DFT results

At the Boltzmann equation in r2SCAN+U level, NaCuO2 [C2/m, no. 12] (temperature: 300) shows an average lattice thermal conductivity at 300 K from the Boltzmann transport equation with r2SCAN+U of 18.95 W/m·K, a lattice thermal conductivity along the least conductive direction at 300 K (r2SCAN+U) of 5.62 W/m·K, a lattice thermal conductivity anisotropy κ_max/κ_min at 300 K (r2SCAN+U) of 7.3, a mean relative phonon linewidth at 300 K (r2SCAN+U) of 1.8 % and an off-diagonal share of the phonon thermal conductivity at 300 K in an r2SCAN+U BTE calculation of 1.00 %. According to Boltzmann equation in r2SCAN+U, LiCuO2 [C2/m, no. 12] (temperature: 300) has an average lattice thermal conductivity at 300 K from the Boltzmann transport equation with r2SCAN+U of 16.01 W/m·K, a lattice thermal conductivity along the least conductive direction at 300 K (r2SCAN+U) of 5.86 W/m·K, a lattice thermal conductivity anisotropy κ_max/κ_min at 300 K (r2SCAN+U) of 5.9, a mean relative phonon linewidth at 300 K (r2SCAN+U) of 3.5 % and an off-diagonal share of the phonon thermal conductivity at 300 K in an r2SCAN+U BTE calculation of 1.95 %. At the Boltzmann equation in r2SCAN+U+rVV10 level, Mg2TiCl6 [Pnnm, no. 58] (temperature: 300, grain: 20) (remark: without scattering by spins) shows an average lattice thermal conductivity at 300 K from the Boltzmann transport equation with r2SCAN+U of 3.53 W/m·K, a lattice thermal conductivity along the least conductive direction at 300 K (BTE, r2SCAN+U) of 3.02 W/m·K, a lattice thermal conductivity anisotropy κ_max/κ_min at 300 K (r2SCAN+U, BTE) of 1.35 and a direction-averaged lattice thermal conductivity κL for 20 nm grains at 300 K from dispersion-corrected r2SCAN+U of 2.3 W/m·K. At the Boltzmann equation in r2SCAN+U level, Pt3TiO8 [P-1, no. 2] (temperature: 300, grain: 50) shows an average lattice thermal conductivity at 300 K from the Boltzmann transport equation with r2SCAN+U of 28.25 W/m·K, a lattice thermal conductivity along the least conductive direction at 300 K (BTE, r2SCAN+U) of 13.11 W/m·K, a lattice thermal conductivity anisotropy κ_max/κ_min at 300 K (r2SCAN+U, BTE) of 3.60, an average frequency-normalised phonon broadening at 300 K from r2SCAN+U Boltzmann transport calculations of 0.63 %, an off-diagonal share of the phonon thermal conductivity at 300 K in an r2SCAN+U BTE calculation of 0.70 % and an average κ_lat (r2SCAN+U, 300 K, grain size 50 nm) of 7.8 W/m·K. At the Boltzmann equation in r2SCAN+U level, Cs4Cu6O5 [P-62c] (temperature: 300) shows an average lattice thermal conductivity at 300 K from the Boltzmann transport equation with r2SCAN+U of 0.35 W/m·K, a lattice thermal conductivity along the least conductive direction at 300 K (BTE, r2SCAN+U) of 0.31 W/m·K, a lattice thermal conductivity anisotropy κ_max/κ_min at 300 K (r2SCAN+U, BTE) of 1.41, a mean relative phonon linewidth at 300 K (r2SCAN+U) of 6.7 % and a fraction of the lattice thermal conductivity from wave-like tunneling at 300 K in r2SCAN with a Hubbard U correction of 57 %. According to Boltzmann equation in r2SCAN+U, Ni2Cr2Ge2O9 [P-3c1, no. 165] (temperature: 300) (remark: without scattering by spins) has an average lattice thermal conductivity at 300 K from the Boltzmann transport equation with r2SCAN+U of 22.28 W/m·K, a lattice thermal conductivity along the least conductive direction at 300 K (r2SCAN+U) of 21.5 W/m·K and a lattice thermal conductivity anisotropy κ_max/κ_min at 300 K (r2SCAN+U, BTE) of 1.11. At the Boltzmann equation in r2SCAN+U level, LiFe2AlRh2O8 [P4_32_12, no. 96] (temperature: 300, grain: 50) (remark: without scattering by spins) shows an average lattice thermal conductivity at 300 K from the Boltzmann transport equation with r2SCAN+U of 21.76 W/m·K, a lattice thermal conductivity along the least conductive direction at 300 K (BTE, r2SCAN+U) of 21.72 W/m·K, a lattice thermal conductivity anisotropy κ_max/κ_min at 300 K (r2SCAN+U, BTE) of 1.00 and an average κ_lat (r2SCAN+U, 300 K, grain size 50 nm) of 5.1 W/m·K. At the Boltzmann equation in r2SCAN+U level, rutile-type VF2 (temperature: 300) (remark: without scattering by spins) shows an average lattice thermal conductivity at 300 K from the Boltzmann transport equation with r2SCAN+U of 13.79 W/m·K, a lattice thermal conductivity along the least conductive direction at 300 K (r2SCAN+U) of 11.23 W/m·K and a lattice thermal conductivity anisotropy κ_max/κ_min at 300 K (r2SCAN+U) of 1.7. At the Boltzmann equation in r2SCAN+U level, monoclinic CuO (temperature: 300) (remark: without scattering by spins) shows an average lattice thermal conductivity at 300 K from the Boltzmann transport equation with r2SCAN+U of 48.38 W/m·K, a lattice thermal conductivity along the least conductive direction at 300 K (r2SCAN+U) of 30.66 W/m·K and a lattice thermal conductivity anisotropy κ_max/κ_min at 300 K (r2SCAN+U) of 2.2. Measurements on it find a thermal conductivity of 13.5 W/(m K) (298 K). At the Boltzmann equation in r2SCAN+U level, MgNiO2 [P4/mmm] (temperature: 300, grain: 20) (remark: without scattering by spins) shows an average lattice thermal conductivity at 300 K from the Boltzmann transport equation with r2SCAN+U of 45.44 W/m·K, a lattice thermal conductivity along the least conductive direction at 300 K (BTE, r2SCAN+U) of 42.73 W/m·K and an average κ_lat (r2SCAN+U, 300 K, grain size 20 nm) of 11.4 W/m·K.